Computed values

* Ge2Se3 (Cmcm), start: r²SCAN: GW (G₀W₀@r2SCAN) computed energy gap 1.87 eV [observed: Ge2Se3 (amorphous): optical gap 1.8 eV]
* TiSiO4 (Cmmm): DFT-r2SCAN mass density 4.26 g/cm^3, energy relative to competing phases 142 meV/atom, cohesive energy 6.48 eV/atom